## SrAu2GeSe4 (I222, no. 23)
r2SCAN+rVV10 and r2SCAN results
elastic constant (C11): 80.6 GPa
elastic constant (C12): 18.2 GPa
elastic constant (C13): 33.0 GPa
elastic constant (C22): 48.2 GPa
elastic constant (C23): 24.2 GPa
elastic constant (C33): 34.0 GPa

## Ag5CuF8 (I-4, no. 82)
r2SCAN and HSE06 results
elastic constant (C11): 108 GPa
elastic constant (C12): 63.7 GPa
elastic constant (C13): 50.8 GPa
elastic constant (C33): 69.2 GPa
elastic constant (C44): 6.1 GPa
elastic constant (C66): 30.0 GPa

## Na5WO4N (Cmc2_1, no. 36)
r2SCAN results
elastic constant (C11): 130 GPa
elastic constant (C12): 47.1 GPa
elastic constant (C13): 23.2 GPa
elastic constant (C22): 104 GPa
elastic constant (C23): 40.1 GPa
elastic constant (C33): 122 GPa

## Ca6Ni5O15 (P2_1, no. 4)
r2SCAN+U and HSE06 results
elastic constant (C46): 4.4 GPa

## CaFe2Ti2(PO4)6 (R3, no. 146)
r2SCAN+U and HSE06 results
elastic constant (C15): -0.1 GPa

## Ba6Ni5O15 (R32, no. 155)
PBEsol+U results
elastic constant (C11): 171 GPa
elastic constant (C12): 75.8 GPa
elastic constant (C13): 59.8 GPa
elastic constant (C33): 252 GPa
elastic constant (C44): 38.4 GPa
elastic constant (C14): -2.0 GPa

## NiScTeO6 (P42nm)
r2SCAN+U and HSE06 results
elastic constant (C11): 211 GPa
elastic constant (C12): 141 GPa
elastic constant (C13): 127 GPa
elastic constant (C33): 342 GPa
elastic constant (C44): 60.6 GPa
elastic constant (C66): 145 GPa

## Eu2GeS4 (P21)
r2SCAN and HSE06 results
elastic constant (C44): 21.1 GPa
elastic constant (C55): 27.4 GPa
elastic constant (C66): 18.5 GPa
elastic constant (C15): -11.1 GPa
elastic constant (C25): 0.2 GPa
elastic constant (C35): 3.1 GPa

## BaSeS2 (P-42_1m, no. 113)
r2SCAN+rVV10 and r2SCAN results
elastic constant (C11): 73.7 GPa
elastic constant (C12): 37.0 GPa
elastic constant (C13): 22.0 GPa
elastic constant (C33): 67.8 GPa
elastic constant (C44): 29.4 GPa
elastic constant (C66): 39.4 GPa

## ScV2O6 (Cm, no. 8)
r2SCAN+U and HSE06 results
elastic constant (C46): 4.8 GPa

## Al8SiO14 (Pmc2_1, no. 26)
r2SCAN results
elastic constant (C44): 65.7 GPa
elastic constant (C55): 70.1 GPa
elastic constant (C66): 91.6 GPa

## KP (P212121)
r2SCAN+rVV10 and r2SCAN results
elastic constant (C44): 8.6 GPa
elastic constant (C55): 19.2 GPa
elastic constant (C66): 6.1 GPa

## Cu4HfS4 (I-42m, no. 121)
r2SCAN results
elastic constant (C11): 131 GPa
elastic constant (C12): 51.6 GPa
elastic constant (C13): 61.7 GPa
elastic constant (C33): 111 GPa
elastic constant (C44): 35.5 GPa
elastic constant (C66): 47.7 GPa

## ZnGaON (Pca2_1, no. 29)
r2SCAN results
elastic constant (C11): 282 GPa
elastic constant (C12): 128 GPa
elastic constant (C13): 101 GPa
elastic constant (C22): 275 GPa
elastic constant (C23): 103 GPa
elastic constant (C33): 312 GPa

## GaAl3N4 (Pmn2_1, no. 31)
r2SCAN results
elastic constant (C44): 115 GPa
elastic constant (C55): 115 GPa
elastic constant (C66): 129 GPa

## Fe5Si3O12 (Cc)
r2SCAN+U and HSE06 results
elastic constant (C11): 265 GPa
elastic constant (C12): 113 GPa
elastic constant (C13): 111 GPa
elastic constant (C22): 251 GPa
elastic constant (C23): 128 GPa
elastic constant (C33): 250 GPa

## SnSbBS4 (P2_1, no. 4)
r2SCAN+rVV10 and r2SCAN results
elastic constant (C46): 1.0 GPa

## HgP2 (R3m, no. 160)
r2SCAN+rVV10 and r2SCAN results
elastic constant (C11): 121 GPa
elastic constant (C12): 22.8 GPa
elastic constant (C13): 9.5 GPa
elastic constant (C33): 35.2 GPa
elastic constant (C44): 3.9 GPa
elastic constant (C14): 0.4 GPa

## ZnNiSnF6 (P312, no. 149)
r2SCAN+U and HSE06 results
elastic constant (C11): 122 GPa
elastic constant (C12): 73.9 GPa
elastic constant (C13): 64.8 GPa
elastic constant (C33): 82.8 GPa
elastic constant (C44): 31.8 GPa
elastic constant (C15): 11.0 GPa

## CdAsP (I2_12_12_1, no. 24)
r2SCAN results
elastic constant (C44): 37.8 GPa
elastic constant (C55): 40.4 GPa
elastic constant (C66): 33.2 GPa

## Bi3InS6 (R3m, no. 160)
r2SCAN+rVV10 and r2SCAN results
elastic constant (C11): 85.0 GPa
elastic constant (C12): 45.7 GPa
elastic constant (C13): 18.4 GPa
elastic constant (C33): 34.9 GPa
elastic constant (C44): 12.9 GPa
elastic constant (C14): 1.4 GPa

## Sb3AsS6 (Pmc2_1, no. 26)
r2SCAN+rVV10 and r2SCAN results
elastic constant (C11): 103 GPa
elastic constant (C12): 24.4 GPa
elastic constant (C13): 17.9 GPa
elastic constant (C22): 38.9 GPa
elastic constant (C23): 15.2 GPa
elastic constant (C33): 29.6 GPa

## SrCa3Sn4O12 (Pm, no. 6)
r2SCAN results
elastic constant (C44): 98.1 GPa
elastic constant (C55): 88.9 GPa
elastic constant (C66): 81.9 GPa
elastic constant (C15): -4.0 GPa
elastic constant (C25): -0.3 GPa
elastic constant (C35): -1.5 GPa

## AgInCr4Se8 (F-43m, no. 216)
r2SCAN and HSE06 results
elastic constant (C11): 97.4 GPa
elastic constant (C12): 59.8 GPa
elastic constant (C44): 35.9 GPa